Computed values

| Compound | Case | Theory | Quadrupole coupling eQVzz/h of ⁶⁹Ga [MHz] | Net spin on the atom (in its Voronoi cell) [electrons] |
|---|---|---|---|---|
| GaN (gallium(III) nitride) | defect pair of a substitutional aluminum impurity at the gallium site and a nitrogen interstitial, charge +1, spin 1, about Cs symmetry, nucleus: Ga with 4 N at 1.92 to 1.95 Å, 5.44 Å from the atom with the most spin, mean of 2 alike | PBEsol on HSE06 geometries | -6.45 | 0.005 |